DFT results

Calculations on CoFe<sub>3</sub>N<sub>4</sub> (space group P-43m, cubic) (+0.5% biaxial strain in the (001) plane) with PET-OMat-S (machine-learned potential) yield a volume of 9.5 Å³ per atom.

With r²SCAN, we obtain for Be2Cd3SSe4 (space group I-4m2) (-1.5% biaxial strain in the (001) plane) a volume of 22.7 Å³ per atom.